First-principles data

According to transition-state theory on RPBE with r2SCAN+rVV10's prefactor, a single Cr adatom on Rh(100) (remark: the same calculation in r2SCAN+rVV10 missed its lab check on barriers; functionals disagree on its spin) has a hopping rate per path in the easiest direction at 25 °C of 150 s⁻¹, a hopping rate per path in the easiest direction at 100 °C of 18000 s⁻¹, a hopping rate per path in the easiest direction at 250 °C of 4.3e+06 s⁻¹ and a hopping rate per path in the easiest direction at 400 °C of 9.1e+07 s⁻¹.